Calculated properties

When PbTiO3 (Amm2) (-2% biaxial strain in the (100) plane) is calculated with DFT (PBE), the energy relative to the unstrained structure is 3.966 meV atom⁻¹ and the average in-plane stress (σ_xx + σ_yy)/2 (tensile > 0) is -2.550 GPa.
We ran PBE0@PBE on Mo2SSe2Te (P3m1) (+0.8% biaxial strain in the (0001) plane) and found that its computed minimum direct band gap is 1.981 eV.